compound & symmetry & functional & absorption cross section per unit volume of a small sphere in water from 400 to 700 nm [μm²/μm³] & absorption cross section per unit volume of a small sphere in water from 700 to 1350 nm [μm²/μm³] \\
\hline
Zr-Ta-Mn-Ru compound ZrTaMnRu & P4mm, no. 99 & DFT (r2SCAN) & 7.6 & 3.7 \\
Mo5Al & C2/m & DFT (r2SCAN) & 8.4 & 3.0 \\
Sc-Hf-Ru-Ir compound ScHfRuIr & F$\bar{4}$3m, no. 216 & DFT (r2SCAN) & 15 & 4.1 \\
calcium nickel gallium phosphide Ca$_2$Ni$_7$GaP$_3$ & I$\bar{4}$m2, no. 119 & DFT (r2SCAN) & 24 & 6.5 \\
Nb-V-Ga compound Nb$_2$V$_3$Ga & P6$_3$/mmc, no. 194 & DFT (r2SCAN) & 11 & 4.1 \\
Ca-Cu-In compound Ca$_5$Cu$_2$In & I4/mcm, no. 140 & DFT (r2SCAN) & 43 & 5.6 \\
SrRhPdAl5 & Imm2 & DFT (r2SCAN) & 23 & 4.6 \\
palladium rhodium telluride PdRh$_3$Te$_8$ & C2/m, no. 12 & r²SCAN+rVV10 & 16 & 5.1 \\
La-Mg-Cu-Al compound LaMgCu$_4$Al$_2$ & R$\bar{3}$m, no. 166 & DFT (r2SCAN) & 20 & 4.9 \\
Ni-Pd-Pt compound Ni$_4$Pd$_2$Pt & Cmmm, no. 65 & DFT (r2SCAN) & 16 & 2.9 \\
Ca3Al2Ge3 & Cmcm & DFT (r2SCAN) & 9.1 & 4.2 \\
Hf2CrIn & P4/mmm & DFT (r2SCAN) & 8.0 & 4.0 \\
tantalum cobalt boride TaCo$_4$B$_2$ & Cmmm, no. 65 & DFT (r2SCAN) & 13 & 3.6 \\
chromium manganese cobalt germanide CrMnCoGe & F$\bar{4}$3m, no. 216 & DFT (r2SCAN) & 12 & 3.3 \\
rhombohedral AgSbTe$_2$ & - & r²SCAN+rVV10 & 5.6 & 1.6 \\
Ir-Ga-Sn compound IrGa$_2$Sn & Cmcm, no. 63 & DFT (r2SCAN) & 11 & 3.9 \\